| Compound | Symmetry | Theory | Average volume per atom [Å^3/atom] |
|---|---|---|---|
| SrMgHfTiO₆ | Pmmm | PBE | 13 |